formula; space group; case; theory; me* [m_0]; experimental value
Pb2AsTaO6; Pmm2, no. 25; with the lattice vectors of Pb2SbTaO6; PBE; 0.40; -
Hf3ZrO8; P-4m2, no. 115; -1.2% isotropic strain within the (001) plane; LDA; 0.92; -
silica (SiO2); P6322, no. 182; +2.4% isotropic strain within the (0001) plane; PBE; 0.57; SiO2 (amorphous): electron mass 0.5 m_e (film, tunnelling effective mass, thermally grown thin oxide, Fowler-Nordheim tunnelling)
Ca2In2O5; Ima2, no. 46; (001)-plane biaxial strain: +1%, cell clamped out of plane; r²SCAN; 0.34; -